Ag3InGa2S6 (space group C2/m) | PBE0 | calculated band-gap energy 2.61 eV